DFT results

Calculations on Pt2PdSi4 (space group R-3m) with DFT (r2SCAN) yield a formation energy from the elements of -0.5 eV/atom.
Calculations on Li2CaBr4 (space group C2/m) with PET-MAD-S 1.6+D3(BJ) (machine-learned potential) yield a formation energy from the elements of -2.1 eV/atom.
With MACE-MPA-0 (machine-learned potential), we obtain for Zr3Ti4As4 (space group Immm, no. 71) a formation energy from the elements of -0.9 eV/atom.
With hybrid DFT (HSE06), we obtain for Be3ZnTe3S (space group R3m, no. 160) a formation energy from the elements of -0.6 eV/atom.